Simulation summary

At the r2SCAN+rVV10 shifted to the HSE06 gap level, Cl6KNpTl in No. 163 shows an E_onset (direct absorption, α = 1/μm) of 3.24 eV, a calculated offset of the absorption onset above the band gap of 0.11 eV, an E_onset (direct absorption, α = 10/μm) of 4.14 eV, a direct absorption coefficient at 589 nm of 0.00 per μm and an ideal solar cell efficiency for a 0.5 μm thick absorber with direct absorption only of 1.4 %. At the r2SCAN level, Ag2BPd6 in No. 225 shows a shear modulus of 42.1 GPa, a tensile modulus of 116 GPa, a Poisson's ratio ν of 0.38, a calculated density of 10.8 g/cm^3, a bulk modulus under hydrostatic loading of 157 GPa and a Ranganathan–Ostoja-Starzewski anisotropy index of 0.40. According to r2SCAN, H3LiMn in No. 59 has a heat of formation of -0.2 eV atom⁻¹. According to r2SCAN with spin–orbit coupling, Fe2NbSb2Ta in No. 6 has a valence-band spin splitting of 0.00 meV, a valence-band spin-splitting coefficient α of 0.08 eV Å and a conduction-band spin splitting of 0.00 meV. According to r2SCAN, As4BaLi4Yb2 in No. 71 has a NN As–As separation of 2.63 Å, a nearest-neighbour bond length d(Li–As) of 2.65 Å, a nearest-neighbour bond length d(Yb–As) of 3.04 Å and a nearest-neighbour bond length d(Ba–As) of 3.24 Å. At the r2SCAN+rVV10 level, Na4Sc3Te8V in No. 166 shows a nearest-neighbour bond length d(V–Te) of 2.85 Å, a nearest-neighbour bond length d(Sc–Te) of 2.92 Å and a nearest-neighbour bond length d(Na–Te) of 3.16 Å. According to HSE06, Cl8Cs3NaRb4 in No. 166 has a calculated band gap of 6.1 eV. At the r2SCAN+rVV10 level, InNi2Te3 in No. 164 shows an average volume per atom of 22 Å^3/atom. According to r2SCAN, Mn2NiTe4 in No. 227 has a Te quadrupolar asymmetry parameter η_Q of 0.00. At the r2SCAN+U level, Cl2FInMn in No. 123 shows a principal EFG component V_zz at the F site of 8.87 ×10²¹ V/m² and a F quadrupolar asymmetry parameter η_Q of 0.00. According to r2SCAN+rVV10, Br6Ca2Ce in No. 12 has a 5d orbital population per Ce atom (occupied states) of 1.3, a mean energy of the filled cerium 5d states measured from the valence band edge of -4.33 eV, a 4f orbital population per Ce atom (occupied states) of 1.5, a mean energy of the filled cerium 4f states measured from the valence band edge of -0.07 eV, a 4p orbital population per Br atom (occupied states) of 5.6 and a mean energy of the filled bromine 4p states measured from the valence band edge of -5.53 eV. At the r2SCAN level, C2SeTe3Y6 in No. 12 shows an average volume per atom of 24 Å^3/atom.